First-principles data

RPBE gives the N_S–V_W center in tungstenite (tungsten disulfide) [P63/mmc] (2H phase, experimental lattice parameters, 0 charge state, Cs symmetry) a N–S bond length at the defect of 1.827 Å.